First-principles data

ωB97M-V//ωB97X-D3(BJ) gives the gas-phase dissociation Cu(nacnac)(N2)⁺ → Cu(N2) + nacnac⁺ (rearranged) (nacnac: N,N'-dimethyl-2,4-pentanediiminato) (remark: not checked against measurements; a ligand is only loosely held, with no true bond) a 0 K dissociation energy of 1.88 eV.